{"formula": "dissociation of an isolated HfF(OH)2 molecule into Hf(OH)2 and F⁻ upon capture of a free electron", "xc": "ωB97M-V//ωB97X-D3(BJ)", "remark": "not checked against measurements", "thermochemical threshold at 0 K [eV]": 3.23}
{"formula": "SiH2* → SiH* + H* step on ruthenium/silicon-terminated CsCl-type RuSi(110)", "xc": "optB88-vdW//rev-vdW-DF2", "remark": "not checked against measurements", "energy change of the surface reaction, each species adsorbed on its own [eV]": 0.20}
{"formula": "HF on Rh(111) with 11.9 preadsorbed O atoms per nm²", "case": "1.01 nm² cell", "xc": "optB88-vdW//rev-vdW-DF2", "remark": "the same calculation in rev-vdW-DF2 missed its lab check on clean surfaces", "surface binding energy of the adsorbate, E_b (negative if bound) [eV]": -0.24, "adsorption energy relative to that on the clean surface (positive = destabilized) [eV]": -0.03}
{"formula": "hexagonal SiC", "sg": "P6_3mc", "case": "one B atom replacing one C atom at the (5,3)-type triple Shockley SF on (0001), 4H polytype, Zhdanov numbers counted towards the Si face, charge -1", "xc": "r²SCAN (VASP)", "Q_Bader(B), site nearest the fault plane [e]": -2.6, "minimum B–Si separation for the site nearest the fault plane [angstrom]": 1.907, "off-center displacement of B at the site closest to the fault plane [angstrom]": 0.00, "boron Bader net charge away from the fault (bulk-like site) [e]": -2.6, "smallest boron–silicon separation well away from the fault [angstrom]": 1.906, "distance of the B atom from its ideal site in the bulk-like region far from the fault [angstrom]": 0.01}
{"formula": "0.25 ML O(hcp)/Ru(0001)-(2×2)", "case": "surface Ru atom (bonded to H and 9 Ru; 1.2 Å below the adsorbate-free surface's top heavy atom) beside intact adsorbed butanal, coverage 0.99 per nm²", "xc": "RPBE ΔSCF on r²SCAN+rVV10 geometries", "remark": "its lab check passed, but had no case like this", "binding energy E_b of the ruthenium 3d5/2 level with respect to the Fermi energy after calibration to one experimental line [eV]": 279.59, "ΔE_B(Ru 3d5/2) relative to the substrate line [eV]": -0.40}
{"formula": "alpha-TeO2", "sg": "P4_12_12", "case": "Te-site In, in the growth that favours it most, with chemical potentials relative to the elements of -3.34 eV for In and -0.97 eV for Te", "xc": "r²SCAN with HSE06 band edges", "remark": "not checked against measurements", "energy of formation for net charge -1 with the electron chemical potential at the VBM [eV]": 3.40, "energy of formation for net charge -2 with the electron chemical potential at the VBM [eV]": 6.90, "energy of formation for net charge -3 with the electron chemical potential at the VBM [eV]": 9.77, "formation energy (E_F = E_g/2) [eV]": 1.32}
{"formula": "the reaction MoH2Cp2* + O* → MoH2(cyclo[CCHCHCHCH])(Cp)* + OH* on Mo(110) precovered with 11.4 O per nm²", "case": "1.75 nm² cell", "xc": "harmonic transition-state theory on r²SCAN+rVV10//rev-vdW-DF2", "remark": "the same calculation in rev-vdW-DF2 missed its lab check on clean surfaces' barriers; the layer rearranges into a lower form than its reference; the layer has a lower arrangement that the search missed; the layer rearranges into a higher form than its reference, and a lower one may exist; may be too fast, as any rise to the separated fragments isn't counted", "lg(k_f/s⁻¹) at 200 °C, site-normalised, unit coverages": -0.5, "lg(k_f/s⁻¹) at 300 °C, site-normalised, unit coverages": 2.1, "lg(k_f/s⁻¹) at 400 °C, site-normalised, unit coverages": 3.9}
{"formula": "perovskite BaTiO3 with 1 Al for Ti and 1 Ta for Ti in 8 formula units", "case": "lowest arrangement found, stress-free, space group Cm, pseudocubic axes a ≤ b ≤ c, single domain at 0 K and fixed strain", "xc": "DFT (LDA)", "remark": "the same calculation in r2SCAN+rVV10 missed its lab check; the cell is polar, so this may be a frozen ferroelectric's response", "avg. static dielectric constant κ": 89.2, "static k-value in the a direction": 86.5, "b-axis static dielectric constant": 90.5, "static dielectric tensor component ε_cc": 90.5}
{"formula": "isolated neutral Cu–Ir diatomic system", "case": "lowest electronic state found, relative to the separate atoms", "xc": "scalar-relativistic MP2", "remark": "not checked against measurements", "pair interaction energy at an interatomic distance of 0.9 Å [eV]": 258.4}
{"formula": "clean TiN(100) surface", "case": "ordered monolayer of the phosphonic acid C8H19O3P (R-PO(OH)2 → RPO3* + H2, R = octyl), 3.74 molecules per nm², 1 per cell", "xc": "rev-vdW-DF2", "remark": "this kind of calculation missed its lab check; such tilts were far too large", "off-normal tilt of the molecular chains [°]": 48}
{"formula": "gas-phase reaction Hf(N(CH3)2)3Cp + SiH3NHSiH3 → Hf(N(SiH3)2)(N(CH3)2)2Cp + HN(CH3)2", "case": "second reactant: a molecular model of an imide bridge; surface modeled: silicon nitride", "xc": "transition-state theory with Eckart tunneling on r²SCAN-D4//ωB97X-D3(BJ)", "remark": "not checked against measurements", "log10 rate constant (cm3 molecule-1 s-1, 100 °C, high-P limit)": -19.6, "log10 rate constant (cm3 molecule-1 s-1, 200 °C, high-P limit)": -19.2, "log10 rate constant (cm3 molecule-1 s-1, 300 °C, high-P limit)": -18.8, "log10 rate constant (cm3 molecule-1 s-1, 400 °C, high-P limit)": -18.5}
{"formula": "HfO2(-111) (monoclinic, hydroxylated, terminal OH 2.3/nm², bridging OH 2.3/nm²)", "case": "MoO2Cl2 adsorbed, 1.31 nm² cell", "xc": "transition-state theory on HSE06-D3(BJ)//r²SCAN+rVV10", "remark": "not checked against measurements", "molecular desorption activation energy from the local Arrhenius slope at 250 °C [eV]": 2.33, "lg(k_des/s⁻¹), molecular desorption, T = 150 °C": -9.3, "lg(k_des/s⁻¹), molecular desorption, T = 250 °C": -4.0, "lg(k_des/s⁻¹), molecular desorption, T = 350 °C": -0.4, "lg(k_des/s⁻¹), molecular desorption, T = 450 °C": 2.2}